Calculated properties

a-InGaZnO₄ obtained at a quenching rate of 270 K ps⁻¹, O atom (bonded to 3 In and 1 Zn at 1.98 to 2.33 Å), pristine structure from quench run 1 by r2SCAN meta-GGA (remark: such values missed their lab check; a learned potential made the glass) => ¹⁷O C_Q 3.72 MHz, electric field gradient asymmetry parameter 0.43